rhombohedral Ti$_2$Ge$_5$C$_7$ (R3m), ε$_{biax}$ = -1.2% in the (0001) plane
functional: r2SCAN
computed energy band gap: 0.88 eV

tetragonal Sn$_3$Si$_{11}$ (I-4m2)
functional: r2SCAN
remark: doubtful: the gap is so narrow that the bands may be crossed or inverted
computed energy band gap: 0.14 eV

zinc-blende ZnO, [001] axis strained by +2.4%, remaining dimensions unchanged
functional: PBEsol0
computed energy band gap: 2.99 eV
measured: unstrained ZnO (zinc blende, F-43m): band gap 3.27 eV

cubic MgY$_3$O (Pm-3m)
functional: PBEsol
computed energy band gap: 0.00 eV

trigonal Na$_2$TeI$_6$ (P-31m)
functional: LDA (VWN)
computed energy band gap: 2.04 eV

tetragonal CaSnS$_2$ (P4/mmm)
functional: BEEF-vdW
remark: doubtful: so small a gap may close between the k-points
computed energy band gap: 0.06 eV

cubic Cs$_3$TeO$_4$F (P-43m), +3% (111) biaxial strain, out-of-plane dimension fixed
functional: PBEsol
computed energy band gap: 3.13 eV

tetragonal Ac$_2$NOBr (I-4m2)
functional: HSE06
computed energy band gap: 1.73 eV